Relaxed structures from a DFT study of a Si vacancy near the interface of SiO2 on relaxed Si0.5Ge0.5(001)

They can include metastable forms and reference structures, such as a clean host or a free molecule. Learned potentials proposed many of the starting structures, and made any amorphous part.

A periodic cell (Ge47H4O72Si88, charge -1, net moment 1 μB), relaxed in r2SCAN:
211
Lattice="11.1006 0 0 0 11.1006 0 0.0499 0.6202 30.3851" pbc="T T T"
H 2.667 8.32 0.01
O 3.28 10.954 0.328
Ge 6.612 1.072 0.53
Ge 1.716 7.234 0.5
O 5.151 9.165 0.492
Si 4.761 4.739 0.704
Si 6.666 6.268 0.725
O 0.659 0.073 0.824
Si 9.612 4.305 0.776
Si 10.325 10.304 0.921
Si 2.19 0.126 1.565
Ge 0.281 2.877 1.57
Si 5.858 8.287 1.699
Ge 5.567 2.831 1.911
Si 2.933 5.696 1.87
Si 8.407 0.158 1.963
Ge 0.095 8.357 1.983
Si 8.244 5.465 2.257
Ge 3.872 1.468 3.059
Si 1.489 4.294 3.158
Ge 4.292 7.142 3.222
Si 7.066 9.742 3.198
Ge 9.792 1.634 3.259
Ge 9.68 7.025 3.342
Si 1.499 9.735 3.323
Si 6.925 4.059 3.512
Ge 5.481 11.153 4.459
Si 2.774 2.926 4.617
Ge 0.049 5.592 4.63
Ge 0.03 11.168 4.621
Ge 5.544 5.611 4.705
Si 2.905 8.461 4.69
Si 8.362 8.467 4.708
Si 8.406 2.844 4.813
Ge 6.946 1.394 6.016
Ge 1.437 1.502 6.027
Ge 1.474 7.029 6.026
Si 4.116 4.258 6.067
Si 9.752 4.275 6.107
Ge 7.005 7.028 6.073
Si 4.212 9.847 6.052
Si 9.73 9.835 6.065
Ge 5.581 2.893 7.416
Ge 0.056 8.466 7.436
Si 2.818 11.197 7.426
Si 8.335 11.152 7.45
Ge 0.054 2.901 7.472
Si 2.782 5.621 7.462
Si 8.374 5.637 7.471
Ge 5.599 8.478 7.454
Ge 4.159 1.509 8.844
Ge 9.703 1.488 8.834
Si 6.995 4.263 8.833
Ge 4.155 7.056 8.826
Si 1.464 9.837 8.84
Si 1.44 4.274 8.87
Ge 9.72 7.066 8.854
Si 6.998 9.826 8.866
Si 2.816 2.934 10.245
Si 8.367 2.915 10.227
Ge 0.017 5.63 10.248
Ge 5.574 5.644 10.219
Si 2.812 8.468 10.239
Si 8.345 8.478 10.242
Ge 0.043 11.197 10.246
Ge 5.593 11.21 10.25
Si 4.162 4.303 11.633
Si 9.704 4.269 11.642
Ge 1.442 7.039 11.636
Ge 6.973 7.071 11.634
Si 4.18 9.84 11.622
Si 9.701 9.837 11.614
Ge 1.461 1.547 11.657
Ge 7.017 1.544 11.66
Ge 5.614 3.019 13.035
Si 8.331 5.644 12.997
Ge 11.081 8.45 12.98
Si 2.855 11.223 13.002
Si 8.384 11.208 13.035
Ge 0.04 2.967 13.075
Si 2.786 5.615 13.054
Ge 5.552 8.481 13.056
Si 1.401 9.858 14.261
Ge 4.265 1.551 14.4
Ge 9.702 6.982 14.408
Ge 4.082 7.068 14.447
Si 7.031 9.827 14.406
Ge 9.718 1.549 14.455
Si 1.449 4.294 14.536
Si 6.954 4.435 14.483
Si 2.635 8.5 15.723
Si 8.334 3.024 15.779
Si 8.38 8.449 15.78
Ge 0.1 11.199 15.774
Ge 5.728 11.235 15.816
Si 2.821 2.839 15.862
Ge 5.538 5.835 15.944
Ge 0.06 5.726 15.958
Ge 3.762 10.234 16.869
Si 2.026 0.835 16.992
Si 10.192 9.397 16.957
Si 0.841 7.745 17.098
Si 7.154 1.575 17.159
Si 4.223 4.244 17.181
Ge 9.825 4.138 17.318
Si 6.951 7.322 17.313
H 10.813 3.064 17.796
O 8.415 0.966 18.061
O 7.642 6.172 18.226
O 3.3 5.102 18.291
H 3.956 9.84 18.329
Si 5.488 2.65 18.393
O 6.406 8.428 18.421
O 9.781 9.841 18.502
O 1.86 0.767 18.661
O 1.062 7.65 18.754
O 4.379 1.524 18.858
Si 8.807 5.435 19.066
Si 8.923 11.027 19.191
O 0.898 5.167 19.467
Si 2.931 1.567 19.582
O 2.322 3.043 19.607
Si 2.409 4.624 19.559
O 9.846 6.578 19.589
O 6.07 3.276 19.772
Si 0.345 6.651 19.81
O 7.564 10.415 19.827
Si 6.565 9.15 19.868
O 9.863 0.665 20.304
O 8.097 4.79 20.387
O 5.108 9.659 20.401
Si 6.605 4.34 20.842
O 5.573 5.585 20.91
O 3.006 5.111 20.967
O 7.155 8.147 21.014
O 3.147 1.092 21.098
O 0.69 7.027 21.336
O 3.866 7.533 21.288
Si 4.178 5.988 21.615
Si 4.331 9.022 21.686
Si 10.387 11.417 21.806
O 9.994 9.868 22.026
O 3.021 9.842 22.131
O 0.88 11.534 22.107
O 6.621 3.612 22.266
Si 2.482 11.367 22.31
Si 6.897 8.166 22.62
O 9.582 1.234 22.86
Si 0.487 6.769 22.917
O 5.46 8.903 22.87
O 6.868 6.637 23.128
O 4.14 5.719 23.213
O 10.958 5.325 23.28
Si 9.649 9.134 23.419
O 10.493 7.788 23.481
O 8.05 8.923 23.456
O 1.885 6.951 23.697
O 3.001 0.762 23.757
Si 6.326 3.205 23.794
O 4.875 2.55 24.02
O 7.366 2.023 24.135
Si 8.97 1.953 24.169
O 9.527 3.444 24.195
Si 3.149 6.233 24.404
Si 10.017 4.919 24.541
Si 7.15 6.025 24.608
O 6.509 4.539 24.702
O 10.123 9.993 24.674
Si 3.936 1.524 24.849
O 8.749 5.901 24.76
O 2.678 4.989 25.311
O 3.916 7.335 25.299
O 9.331 1.194 25.539
O 6.516 7.069 25.679
O 4.813 0.543 25.822
O 2.962 2.414 25.788
O 10.866 4.934 25.906
Si 10.169 10.984 25.928
O 0.595 11.42 26.21
Si 5.122 7.608 26.348
Si 3.066 3.892 26.441
O 5.119 9.181 26.738
O 4.572 4.188 26.938
Si 4.495 10.647 27.092
O 9.556 10.241 27.229
O 2.89 10.638 27.153
Si 10.608 5.074 27.493
Si 1.48 11.274 27.565
O 4.905 6.716 27.68
O 2.172 3.969 27.761
O 9.096 5.598 27.761
Si 5.148 5.157 28.091
O 0.52 6.221 28.055
O 10.824 3.643 28.235
O 6.705 4.745 28.161
O 1.474 1.56 28.367
O 0.793 10.118 28.459
Si 10.312 9.809 28.597
O 4.982 11.13 28.576
Si 1.195 3.116 28.755
Si 7.974 5.398 28.905
O 10.191 8.244 28.914
Si 0.153 7.09 29.383
O 4.445 4.944 29.525
H 7.216 2.234 29.599
O 7.448 6.786 29.599
O 9.744 10.714 29.799
O 8.554 4.388 30.046
Si 4.879 11.246 30.228
O 1.399 3.41 30.311
O 10.427 6.136 30.382

A periodic cell (Ge47H4O72Si88, charge -1, net moment 1 μB), relaxed in r2SCAN:
211
Lattice="11.1006 0 0 0 11.1006 0 0.0499 0.6202 30.3851" pbc="T T T"
O 10.435 5.504 0.091
Ge 6.641 1.171 0.502
O 5.067 9.311 0.495
Ge 1.724 7.334 0.558
O 0.71 0.28 0.738
Si 4.727 4.794 0.688
Si 6.598 6.359 0.713
Si 2.213 0.993 0.781
Si 9.536 4.424 0.915
Si 10.428 10.448 0.913
Si 5.769 8.379 1.667
Si 8.41 0.212 1.927
Ge 5.527 2.889 1.91
Si 2.888 5.732 1.886
Ge 11.023 2.997 2.062
Ge 0.244 8.588 2.075
Si 8.163 5.656 2.31
Ge 3.67 1.516 2.901
Ge 4.215 7.213 3.244
Si 7.021 9.802 3.16
Si 1.422 4.411 3.274
Ge 9.697 7.208 3.313
Si 1.644 10.008 3.381
Ge 9.632 1.586 3.458
Si 6.875 4.153 3.504
Ge 5.348 11.183 4.369
Si 2.692 2.945 4.611
Ge 5.474 5.672 4.714
Ge 11.066 5.73 4.684
Si 2.789 8.507 4.737
Si 8.309 8.549 4.712
Ge 11.096 11.158 4.714
Si 8.283 2.928 4.881
Ge 6.81 1.432 6.002
Si 4.15 9.876 6.047
Ge 1.368 1.552 6.066
Si 4.06 4.278 6.06
Si 9.692 4.348 6.125
Ge 1.424 7.081 6.099
Ge 6.958 7.083 6.066
Si 9.647 9.881 6.122
Ge 5.507 2.933 7.438
Si 2.773 11.239 7.433
Ge 11.097 2.966 7.491
Si 2.72 5.625 7.48
Si 8.313 5.695 7.486
Ge 5.558 8.533 7.452
Ge 11.091 8.513 7.48
Si 8.231 11.202 7.457
Ge 9.633 1.535 8.825
Si 6.944 4.302 8.839
Ge 4.11 7.087 8.811
Ge 4.103 1.539 8.868
Si 1.39 4.302 8.905
Ge 9.667 7.1 8.883
Si 1.418 9.883 8.853
Si 6.936 9.865 8.892
Si 8.317 2.954 10.235
Ge 5.524 5.681 10.22
Si 2.771 8.496 10.237
Ge 11.086 11.241 10.24
Si 2.767 2.957 10.269
Ge 11.07 5.663 10.271
Si 8.295 8.513 10.258
Ge 5.537 11.243 10.273
Si 4.125 4.331 11.638
Ge 1.411 7.067 11.641
Ge 6.93 7.093 11.644
Si 4.136 9.858 11.635
Si 9.664 9.868 11.615
Ge 1.414 1.567 11.67
Ge 6.976 1.573 11.666
Si 9.664 4.292 11.657
Ge 5.579 3.045 13.04
Si 8.292 5.664 13.008
Ge 11.051 8.478 12.974
Si 2.811 11.237 13.014
Si 8.349 11.235 13.033
Ge 11.107 2.99 13.088
Si 2.755 5.64 13.058
Ge 5.516 8.501 13.066
Si 1.37 9.865 14.274
Ge 4.235 1.569 14.401
Ge 9.684 7.002 14.397
Si 7.009 9.845 14.401
Ge 9.691 1.559 14.457
Si 1.432 4.312 14.54
Si 6.923 4.443 14.496
Ge 4.057 7.08 14.456
Si 2.61 8.506 15.733
Si 8.313 3.028 15.783
Si 8.37 8.469 15.766
Ge 0.068 11.207 15.779
Ge 5.708 11.25 15.811
Si 2.801 2.855 15.874
Ge 0.045 5.746 15.947
Ge 5.513 5.844 15.953
Ge 3.745 10.243 16.86
Si 2.002 0.837 16.977
Si 10.182 9.397 16.965
Si 0.829 7.744 17.119
Si 7.15 1.568 17.165
Si 4.218 4.245 17.202
Ge 9.82 4.149 17.294
Si 6.949 7.332 17.283
H 10.81 3.08 17.776
O 8.392 0.945 18.083
O 7.656 6.206 18.215
O 3.304 5.066 18.346
H 3.938 9.857 18.323
Si 5.486 2.636 18.392
O 6.397 8.454 18.371
O 9.78 9.83 18.512
O 1.836 0.738 18.646
O 4.352 1.515 18.802
O 1.058 7.628 18.774
Si 8.813 5.441 19.036
Si 8.922 11.011 19.208
O 0.903 5.141 19.503
Si 2.923 1.526 19.558
O 2.289 2.991 19.635
Si 2.403 4.571 19.599
O 9.852 6.561 19.607
O 6.054 3.2 19.806
Si 0.349 6.626 19.835
Si 6.574 9.114 19.842
O 7.583 10.373 19.864
O 9.872 0.655 20.312
O 8.104 4.748 20.326
O 5.127 9.621 20.399
Si 6.646 4.273 20.84
O 5.594 5.5 20.938
O 7.141 8.035 20.93
O 3.198 1.006 21.049
O 3.015 5.014 21.018
O 3.851 7.458 21.164
O 0.69 6.983 21.37
Si 4.189 5.938 21.593
Si 4.335 8.923 21.639
Si 10.437 11.391 21.796
O 10.023 9.848 22.014
O 3.053 9.765 22.125
O 0.936 11.474 22.069
O 6.791 3.537 22.254
Si 2.535 11.301 22.272
Si 6.912 8.024 22.539
O 5.448 8.695 22.821
O 9.697 1.221 22.881
Si 0.538 6.789 22.966
O 7.019 6.509 23.08
O 4.194 5.776 23.204
O 8.025 8.859 23.337
Si 9.612 9.098 23.377
O 11.106 5.345 23.451
O 10.511 7.791 23.498
O 3.072 0.731 23.7
O 1.957 7.054 23.691
Si 6.473 3.132 23.776
O 5.014 2.474 23.919
Si 9.122 1.941 24.205
O 7.512 1.971 24.194
O 9.638 3.446 24.191
Si 3.206 6.299 24.388
Si 7.259 5.954 24.591
O 6.619 4.468 24.688
Si 10.127 4.887 24.661
O 9.907 9.96 24.672
Si 4.034 1.502 24.759
O 8.848 5.864 24.851
O 2.72 5.035 25.263
O 3.979 7.366 25.311
O 9.581 1.238 25.58
O 6.584 7.017 25.611
O 3.093 2.451 25.668
O 4.882 11.624 25.75
Si 10.231 10.903 25.908
O 0.734 11.06 26.041
O 10.911 4.796 26.069
Si 3.167 3.917 26.342
Si 5.233 7.607 26.31
O 5.308 9.184 26.659
O 4.645 4.258 26.889
Si 4.638 10.62 27.024
O 3.035 10.511 27.138
O 9.63 10.251 27.259
Si 1.575 11.08 27.429
O 2.249 3.918 27.65
Si 10.703 5.023 27.659
O 5.019 6.759 27.668
O 9.172 5.504 27.894
O 1.452 1.457 28.046
Si 5.194 5.196 28.088
O 6.736 4.738 28.218
O 0.566 6.237 28.156
O 0.879 10.028 28.436
O 11.025 3.653 28.505
O 5.17 11.142 28.47
Si 1.401 2.958 28.632
Si 10.382 9.809 28.627
Si 7.989 5.394 28.989
O 10.189 8.257 28.989
O 4.427 5.008 29.493
Si 0.169 7.12 29.478
H 7.27 2.347 29.59
O 7.453 6.808 29.621
O 9.868 10.785 29.794
O 2.01 2.911 30.135
Si 4.955 11.355 30.103
O 8.535 4.427 30.18
O 3.396 0.718 30.357
H 2.79 8.935 30.371

A periodic cell (Ge47H4O72Si88), relaxed in r2SCAN:
211
Lattice="11.1006 0 0 0 11.1006 0 0.0499 0.6202 30.3851" pbc="T T T"
O 1.189 2.715 0.019
O 3.339 10.923 0.315
Ge 6.659 1.068 0.494
Ge 1.738 7.217 0.455
O 5.202 9.163 0.463
Si 9.519 4.409 0.744
Si 4.773 4.735 0.698
Si 6.645 6.29 0.698
O 0.754 0.146 0.981
Si 10.421 10.334 0.955
Ge 0.149 3.016 1.566
Si 2.318 11.105 1.607
Si 5.875 8.287 1.685
Si 8.436 0.13 1.932
Ge 5.6 2.817 1.88
Si 2.954 5.701 1.854
Ge 0.141 8.338 1.962
Si 8.207 5.528 2.258
Ge 3.905 1.468 3.05
Si 1.527 4.296 3.144
Ge 9.836 1.584 3.212
Ge 4.322 7.13 3.218
Si 7.087 9.73 3.185
Ge 9.702 7.038 3.329
Si 1.548 9.658 3.346
Si 6.944 4.052 3.49
Ge 5.49 11.127 4.444
Si 2.794 2.912 4.608
Ge 0.058 5.581 4.615
Ge 0.088 11.146 4.605
Ge 5.568 5.595 4.7
Si 2.948 8.414 4.717
Si 8.384 8.465 4.705
Si 8.464 2.853 4.761
Ge 6.982 1.388 5.963
Ge 1.461 1.493 6.025
Ge 1.494 6.999 6.025
Si 4.138 4.247 6.059
Si 9.777 4.267 6.1
Ge 7.026 7.02 6.065
Si 4.234 9.832 6.058
Si 9.757 9.829 6.051
Ge 5.618 2.881 7.39
Ge 0.078 8.451 7.424
Si 8.351 11.144 7.427
Si 2.841 11.188 7.423
Ge 0.072 2.89 7.467
Si 2.8 5.598 7.463
Si 8.393 5.629 7.461
Ge 5.624 8.466 7.454
Ge 4.193 1.498 8.829
Ge 9.712 1.48 8.822
Si 7.015 4.255 8.823
Ge 4.169 7.046 8.819
Ge 9.739 7.056 8.845
Si 1.483 9.827 8.832
Si 1.456 4.259 8.869
Si 7.02 9.819 8.858
Si 2.841 2.921 10.233
Si 8.38 2.906 10.221
Ge 0.033 5.62 10.245
Ge 5.587 5.633 10.211
Si 2.827 8.457 10.235
Si 8.363 8.468 10.234
Ge 0.051 11.183 10.232
Ge 5.614 11.199 10.245
Ge 1.474 1.536 11.641
Si 4.174 4.294 11.628
Si 9.715 4.261 11.637
Ge 1.453 7.032 11.634
Ge 6.984 7.064 11.626
Si 4.194 9.83 11.616
Si 9.713 9.827 11.61
Ge 7.03 1.537 11.657
Ge 5.625 3.011 13.032
Si 8.339 5.636 12.993
Ge 11.09 8.44 12.979
Si 2.864 11.213 12.996
Si 8.395 11.2 13.031
Ge 0.052 2.958 13.067
Si 2.796 5.607 13.05
Ge 5.562 8.472 13.052
Si 1.409 9.85 14.26
Ge 4.269 1.545 14.393
Ge 9.706 6.974 14.408
Ge 4.088 7.061 14.444
Si 7.038 9.822 14.403
Ge 9.727 1.543 14.452
Si 1.456 4.288 14.533
Si 6.961 4.428 14.482
Si 2.64 8.494 15.724
Si 8.342 3.018 15.779
Si 8.38 8.441 15.78
Ge 0.104 11.19 15.772
Ge 5.73 11.232 15.811
Si 2.827 2.833 15.858
Ge 5.54 5.827 15.941
Ge 0.063 5.718 15.959
Ge 3.767 10.229 16.867
Si 2.03 0.83 16.989
Si 10.19 9.392 16.958
Si 0.842 7.741 17.1
Si 7.151 1.575 17.16
Si 4.22 4.242 17.183
Ge 9.829 4.129 17.325
Si 6.948 7.313 17.316
H 10.819 3.054 17.794
O 8.406 0.957 18.059
O 7.64 6.153 18.214
O 3.292 5.105 18.282
H 3.967 9.836 18.325
Si 5.484 2.649 18.402
O 6.4 8.408 18.429
O 9.772 9.835 18.498
O 1.859 0.766 18.655
O 1.056 7.649 18.755
O 4.376 1.52 18.862
Si 8.8 5.429 19.071
Si 8.908 11.016 19.192
O 0.891 5.169 19.466
Si 2.925 1.569 19.581
O 2.32 3.046 19.593
Si 2.403 4.628 19.555
O 9.837 6.577 19.585
O 6.059 3.28 19.78
Si 0.335 6.651 19.813
O 7.545 10.404 19.821
Si 6.549 9.136 19.877
O 9.845 0.653 20.307
O 8.083 4.795 20.393
O 5.086 9.634 20.403
Si 6.593 4.342 20.855
O 5.558 5.582 20.938
O 2.994 5.116 20.963
O 7.144 8.148 21.033
O 3.129 1.099 21.099
O 0.67 7.031 21.342
O 3.853 7.526 21.36
Si 4.161 5.974 21.648
Si 4.319 9.027 21.71
Si 10.367 11.418 21.812
O 9.982 9.87 22.048
O 3.01 9.856 22.148
O 0.86 11.544 22.113
O 6.612 3.612 22.279
Si 2.463 11.379 22.314
Si 6.882 8.179 22.639
O 9.55 1.233 22.859
Si 0.469 6.772 22.922
O 5.457 8.94 22.887
O 4.098 5.658 23.241
O 6.822 6.652 23.154
O 10.929 5.331 23.28
Si 9.64 9.139 23.443
O 10.496 7.802 23.508
O 8.043 8.916 23.481
O 1.866 6.93 23.709
O 2.974 0.789 23.762
Si 6.303 3.214 23.806
O 4.836 2.593 24.036
O 7.324 2.013 24.149
Si 8.931 1.962 24.159
O 9.463 3.463 24.16
Si 3.115 6.201 24.426
Si 9.979 4.921 24.529
Si 7.128 6.033 24.624
O 6.5 4.542 24.721
O 10.1 10.003 24.703
O 8.73 5.923 24.768
Si 3.91 1.548 24.851
O 3.897 7.314 25.297
O 2.616 4.99 25.373
O 9.326 1.231 25.537
O 6.497 7.063 25.713
O 4.821 0.565 25.797
O 2.931 2.406 25.828
O 10.825 4.892 25.903
Si 10.16 11.022 25.931
O 0.592 11.456 26.206
Si 5.093 7.61 26.347
Si 3.01 3.88 26.49
O 5.088 9.189 26.718
O 4.521 4.19 26.962
Si 4.51 10.671 27.063
O 2.91 10.722 27.163
O 9.558 10.312 27.261
Si 10.57 5.09 27.479
Si 1.477 11.296 27.555
O 9.064 5.634 27.739
O 4.854 6.736 27.692
O 2.143 3.927 27.847
O 0.483 6.249 28.022
O 6.665 4.777 28.138
Si 5.105 5.178 28.087
O 10.774 3.684 28.278
O 1.377 1.542 28.432
O 0.837 10.078 28.408
O 5.033 11.137 28.546
Si 10.348 9.856 28.596
Si 1.111 3.099 28.807
Si 7.929 5.443 28.865
O 10.173 8.299 28.936
Si 0.134 7.127 29.348
O 4.424 4.947 29.532
H 7.273 2.24 29.574
O 7.421 6.83 29.573
O 9.894 10.814 29.81
O 8.498 4.441 30.024
Si 4.94 11.236 30.187
O 10.402 6.185 30.355
H 2.745 8.925 30.366

A periodic cell (Ge47H4O72Si88), relaxed in r2SCAN:
211
Lattice="11.1006 0 0 0 11.1006 0 0.0499 0.6202 30.3851" pbc="T T T"
O 10.425 5.474 0.182
O 0.534 0.103 0.436
Ge 6.567 1.168 0.526
O 4.972 9.326 0.54
Ge 1.712 7.312 0.587
Si 4.67 4.737 0.76
Si 6.556 6.338 0.78
Si 10.235 10.318 0.84
Si 9.514 4.375 0.984
Si 5.718 8.377 1.697
Si 8.348 0.203 1.943
Si 2.847 5.705 1.949
Ge 5.41 2.794 2.002
Ge 11.067 2.9 1.979
Ge 0.241 8.615 2.093
Si 8.135 5.632 2.353
Si 7.011 9.776 3.205
Ge 3.775 1.284 3.261
Si 1.402 4.314 3.289
Ge 4.203 7.197 3.27
Ge 9.627 1.614 3.429
Ge 9.722 7.153 3.373
Si 1.647 10.093 3.437
Si 6.84 4.122 3.548
Ge 5.502 11.173 4.581
Ge 11.089 0.137 4.745
Si 2.731 2.931 4.696
Ge 0.015 5.688 4.722
Si 8.337 8.528 4.731
Ge 5.469 5.666 4.752
Si 2.852 8.56 4.753
Si 8.29 2.927 4.905
Ge 6.9 1.449 6.12
Ge 1.387 1.57 6.137
Si 4.07 4.288 6.119
Ge 1.442 7.121 6.095
Ge 6.977 7.067 6.09
Si 4.202 9.867 6.135
Si 9.687 9.868 6.134
Si 9.71 4.333 6.154
Ge 5.524 2.939 7.489
Ge 11.105 2.97 7.543
Si 2.74 5.664 7.496
Si 8.331 5.684 7.509
Ge 0.018 8.518 7.508
Ge 5.586 8.501 7.51
Si 2.791 11.234 7.482
Si 8.311 11.203 7.511
Ge 4.123 1.54 8.902
Ge 9.679 1.529 8.889
Si 1.408 4.326 8.917
Si 6.967 4.299 8.875
Ge 4.134 7.075 8.86
Ge 9.689 7.095 8.896
Si 1.441 9.877 8.893
Si 6.979 9.859 8.909
Si 8.337 2.948 10.266
Si 2.784 2.97 10.281
Ge 5.547 5.669 10.257
Ge 11.089 5.668 10.292
Si 2.793 8.492 10.269
Si 8.324 8.509 10.278
Ge 0.023 11.235 10.288
Ge 5.57 11.239 10.287
Si 4.165 9.856 11.648
Si 9.686 9.862 11.64
Ge 1.442 1.577 11.69
Ge 6.997 1.568 11.69
Si 4.142 4.324 11.662
Si 9.684 4.293 11.672
Ge 1.427 7.065 11.665
Ge 6.954 7.095 11.658
Si 8.313 5.666 13.016
Ge 11.068 8.474 12.997
Si 2.84 11.242 13.019
Ge 0.023 2.991 13.099
Ge 5.594 3.038 13.056
Si 2.771 5.636 13.074
Ge 5.538 8.498 13.076
Si 8.367 11.229 13.051
Si 1.392 9.871 14.275
Ge 4.255 1.56 14.412
Ge 9.697 6.997 14.415
Si 7.025 9.837 14.414
Ge 9.708 1.561 14.463
Si 1.443 4.309 14.549
Si 6.942 4.449 14.493
Ge 4.074 7.08 14.459
Si 2.631 8.51 15.729
Si 8.326 3.035 15.775
Si 8.38 8.463 15.783
Ge 0.085 11.208 15.778
Ge 5.72 11.239 15.818
Si 2.808 2.843 15.866
Ge 5.531 5.844 15.948
Ge 0.059 5.741 15.956
Ge 3.757 10.24 16.871
Si 2.015 0.833 16.982
Si 10.197 9.4 16.962
Si 7.158 1.572 17.144
Si 0.846 7.749 17.104
Si 4.226 4.238 17.169
Ge 9.829 4.143 17.296
Si 6.952 7.329 17.297
H 10.812 3.069 17.782
O 8.42 0.964 18.048
O 7.645 6.191 18.224
O 3.304 5.079 18.29
H 3.944 9.849 18.332
Si 5.489 2.634 18.366
O 6.403 8.446 18.393
O 9.799 9.845 18.509
O 1.848 0.743 18.651
O 4.373 1.514 18.827
O 1.079 7.638 18.759
Si 8.822 5.44 19.031
Si 8.931 11.032 19.178
O 0.898 5.137 19.442
Si 2.405 4.587 19.542
Si 2.931 1.54 19.556
O 2.309 3.009 19.612
O 9.858 6.575 19.579
O 6.078 3.237 19.753
Si 0.356 6.622 19.792
Si 6.58 9.156 19.839
O 7.581 10.415 19.827
O 9.859 0.675 20.303
O 8.126 4.765 20.344
O 5.135 9.686 20.387
Si 6.638 4.316 20.789
O 5.605 5.559 20.855
O 3.019 5.065 20.95
O 7.155 8.124 20.971
O 3.165 1.041 21.065
O 3.874 7.513 21.105
O 0.71 6.944 21.333
Si 4.198 5.989 21.507
Si 4.329 8.976 21.605
Si 10.396 11.381 21.781
O 9.998 9.827 21.979
O 3.006 9.766 22.068
O 0.889 11.48 22.071
O 6.695 3.589 22.217
Si 2.486 11.294 22.245
Si 6.89 8.116 22.572
O 5.42 8.789 22.822
O 9.628 1.181 22.881
Si 0.475 6.702 22.904
O 4.188 5.829 23.119
O 6.941 6.588 23.083
O 11.005 5.248 23.341
Si 9.624 9.062 23.343
O 10.403 7.677 23.394
O 8.018 8.92 23.409
O 3.013 0.663 23.703
Si 6.364 3.159 23.72
O 1.862 6.951 23.701
O 4.94 2.425 23.885
O 7.441 2.043 24.135
Si 9.032 1.886 24.2
Si 3.182 6.251 24.315
O 9.718 3.313 24.369
O 6.434 4.493 24.644
Si 10.067 4.85 24.601
Si 7.151 5.946 24.556
O 10.162 9.865 24.618
Si 4.008 1.415 24.728
O 8.734 5.745 24.761
O 2.804 4.907 25.128
O 3.908 7.301 25.298
O 9.296 1.035 25.546
O 6.525 6.983 25.636
O 3.092 2.333 25.703
O 4.857 11.526 25.712
Si 10.147 10.829 25.878
O 10.871 5.008 25.995
O 0.589 11.303 26.158
Si 3.189 3.84 26.258
Si 5.149 7.531 26.314
O 5.198 9.105 26.686
O 4.589 4.153 26.973
Si 4.583 10.563 27.004
O 2.955 10.52 27.119
O 9.576 10.055 27.175
O 2.111 3.883 27.45
Si 1.493 11.02 27.442
Si 10.585 5.08 27.576
O 4.92 6.677 27.666
O 9.081 5.561 27.884
Si 5.136 5.137 28.143
O 0.558 6.098 28.242
O 10.838 3.578 28.255
O 6.685 4.713 28.274
O 1.487 1.351 28.364
O 0.775 9.98 28.424
O 5.109 11.09 28.45
Si 1.241 3.076 28.476
Si 10.272 9.651 28.578
O 10.178 8.103 28.934
Si 7.938 5.394 29.031
Si 0.167 7.03 29.537
H 7.175 2.374 29.617
O 4.368 4.965 29.55
O 7.385 6.794 29.669
O 9.655 10.564 29.744
O 1.828 2.979 29.99
Si 4.93 11.331 30.084
Si 1.876 1.351 30.165
O 8.539 4.419 30.183
O 3.318 0.701 30.253
H 2.785 8.866 30.333
